{"formula": "triclinic C4H15B11Br6Ge", "sg": "#2", "xc": "PBEsol+D3(BJ)", "remark": "doubtful", "mh* (harmonic average over directions) [m_0]": 2.544}
{"formula": "tetragonal Se1 Sn1", "sg": "#87", "case": "+1.6% isotropic strain within the (001) plane", "xc": "DFT (PBEsol)", "mh* (harmonic average over directions) [m_0]": 0.468, "E(ε) − E(0) [meV/atom]": 1.307, "direction-averaged in-plane stress σip (positive for tension) [GPa]": 0.424, "lab value": "unstrained Se1 Sn1 (orthorhombic, Pnma): hole mass = 0.15 m_e (density-of-states)"}
{"formula": "In1 Si1 Te3", "case": "2D sheet, both in-plane lattice constants changed by +3%", "xc": "DFT (LDA)", "mh* (harmonic average over directions) [m_0]": 0.329, "E(ε) − E(0) [meV/atom]": 15.46, "mean in-plane stress (σxx + σyy)/2 (negative in compression) [N/m]": 1.962}
{"formula": "W3Se2Te4", "sg": "P3m1", "case": "-0.8% uniaxial strain along [1-100]", "xc": "rev-vdW-DF2", "mh* (harmonic average over directions) [m_0]": 0.677, "E(ε) − E(0) [meV/atom]": 0.730, "axial stress under uniaxial loading (tensile positive) [GPa]": -1.163}
{"formula": "monoclinic C7H11NO4", "sg": "#4", "case": "external pressure of 1 GPa", "xc": "vdW-DF3-opt1", "mh* (harmonic average over directions) [m_0]": 3.268}
{"formula": "monoclinic C6 N4", "sg": "#14", "xc": "rev-vdW-DF2", "remark": "doubtful", "mh* (harmonic average over directions) [m_0]": 2.029}
{"formula": "orthorhombic Se1 Te2 Zn3", "sg": "#21", "xc": "hybrid DFT (HSE06)", "remark": "doubtful", "mh* (harmonic average over directions) [m_0]": 0.341}
{"formula": "R-Nb2O5", "sg": "C2/m", "case": "-0.75% biaxial strain in the (100) plane", "xc": "DFT (PBEsol)", "mh* (harmonic average over directions) [m_0]": 1.931, "E(ε) − E(0) [meV/atom]": 1.202, "direction-averaged in-plane stress σip (positive for tension) [GPa]": -1.873}